Simulation summary

formula & theory & remark & result \\
\hline
cubic TiN(100)/CsCl-type NdHg(110) interface, lattice match 2 & r²SCAN+rVV10 & - & work of separation (WoS) 1.64 J/m²; smallest cross-interface atomic separation 2.55 Å; contact potential difference (CPD) -0.576 eV \\
B2 TbMg(110)/tetragonal ZnF$_2$(110) interface & r²SCAN+rVV10 & this method failed a lab check: work of separation & work of separation (WoS) 3.15 J/m² \\
tetragonal CaHCl(001)/monoclinic PbTi$_3$O$_7$(001) interface & r²SCAN+rVV10 & - & work of separation (WoS) 0.382 J/m²; smallest cross-interface atomic separation 2.29 Å; dipole potential step across the interface 1.56 eV \\
cubic PbS(100)/cubic CrN(100) interface & r²SCAN+rVV10 & - & work of separation (WoS) 1.01 J/m²; smallest cross-interface atomic separation 2.70 Å; dipole potential step across the interface -0.609 eV \\
β-W(100)/cubic Nb$_3$Pt(110) interface, lattice match 4 & r²SCAN+rVV10 & - & work of separation (WoS) 5.27 J/m²; smallest cross-interface atomic separation 2.49 Å; contact potential difference (CPD) 0.343 eV \\
hexagonal C(0001)/cubic K$_2$O(111) interface & r²SCAN+rVV10 & this method failed a lab check: work of separation & work of separation (WoS) 0.364 J/m² \\
cubic NaBr (110)/tetragonal K₂PtCl₄ (201) stack & r²SCAN+rVV10 & - & work of separation (WoS) 0.231 J/m²; smallest cross-interface atomic separation 2.78 Å; dipole potential step across the interface 0.0501 eV \\
Nb(110)–TiO2-terminated cubic perovskite-structured BaTiO$_3$(001) interface & r²SCAN+rVV10 & this method failed a lab check: a work of adhesion's change between two substrates & interfacial cleavage energy 3.13 J/m²; work of adhesion W$_{ad}$ (at most 2γ_metal) 3.13 J/m²; contact angle θ 74.8 degrees \\
pyrite-type PdSb$_2$(100)/rock-salt KH(100) interface & r²SCAN+rVV10 & this method failed a lab check: work of separation & work of separation (WoS) 0.260 J/m² \\
rhombohedral AlF$_3$(01$\bar{1}$2)/hexagonal AlN(10$\bar{1}$0) interface & r²SCAN+rVV10 & - & work of separation (WoS) 1.38 J/m²; smallest cross-interface atomic separation 1.75 Å; dipole potential step across the interface 2.26 eV \\
Pu2C3-type Y$_2$C$_3$(110)/cubic GaAs(110) interface & r²SCAN+rVV10 & this method failed a lab check: work of separation & work of separation (WoS) 1.89 J/m² \\
monoclinic Ag$_2$SiS$_3$(001)/cubic NaF(100) interface & r²SCAN+rVV10 & - & work of separation (WoS) 0.327 J/m²; smallest cross-interface atomic separation 2.42 Å; dipole potential step across the interface 0.590 eV \\
Fm-3m Au(100) on Pm-3m MgAu(100) & r²SCAN+rVV10 & - & work of separation (WoS) 2.59 J/m²; smallest cross-interface atomic separation 2.61 Å; contact potential difference (CPD) 1.73 eV \\
cubic Mg$_2$Ge(111)/cubic ZnSe(110) interface & r²SCAN+rVV10 & - & work of separation (WoS) 0.637 J/m²; smallest cross-interface atomic separation 2.53 Å; dipole potential step across the interface -1.49 eV \\
P-3m1 Ag2F(01-11) on Fm-3m NaCl(100) & r²SCAN+rVV10 & this method failed a lab check: work of separation & work of separation (WoS) 0.489 J/m² \\
hexagonal BeO(10$\bar{1}$0)/rhombohedral KErS$_2$(10$\bar{1}$4) interface & r²SCAN+rVV10 & - & work of separation (WoS) 1.18 J/m²; smallest cross-interface atomic separation 2.28 Å; dipole potential step across the interface 0.795 eV \\
cubic MgAl$_2$O$_4$(110)/rhombohedral RbNdO$_2$(10$\bar{1}$4) interface & r²SCAN+rVV10 & - & work of separation (WoS) 1.28 J/m²; smallest cross-interface atomic separation 1.81 Å; dipole potential step across the interface 2.35 eV \\
Fm-3m SnTe(100) on F-43m InSb(100), fit 2 & r²SCAN+rVV10 & - & work of separation (WoS) 0.644 J/m²; smallest cross-interface atomic separation 3.10 Å; dipole potential step across the interface 0.0538 eV \\
I4/mmm Ca4Sb2O(001) on Pm-3m CsPbF3(100), fit 3 & r²SCAN+rVV10 & - & work of separation (WoS) 0.712 J/m²; smallest cross-interface atomic separation 2.18 Å; dipole potential step across the interface 0.643 eV \\
P21/m HfTe3(001) on Pm-3m SrTiO3(100) & r²SCAN+rVV10 & this method failed a lab check: work of separation & work of separation (WoS) 0.432 J/m² \\
antifluorite Mg$_2$Si(110)/cubic RbI(110) interface & r²SCAN+rVV10 & - & work of separation (WoS) 0.321 J/m²; smallest cross-interface atomic separation 2.86 Å; dipole potential step across the interface 1.73 eV \\
tetragonal ThOTe(001)/tetragonal ZnF$_2$(100) interface & r²SCAN+rVV10 & - & work of separation (WoS) 0.206 J/m²; smallest cross-interface atomic separation 3.00 Å; dipole potential step across the interface -0.501 eV \\
hexagonal YGa$_2$(10$\bar{1}$1)/cubic KTaO$_3$(110) interface, lattice match 2 & r²SCAN+rVV10 & this method failed a lab check: work of separation & work of separation (WoS) 1.31 J/m² \\
cubic In$_2$O$_3$(110)/cubic Y$_2$O$_3$(110) interface & r²SCAN+rVV10 & - & work of separation (WoS) 2.95 J/m²; smallest cross-interface atomic separation 2.14 Å; dipole potential step across the interface 1.45 eV \\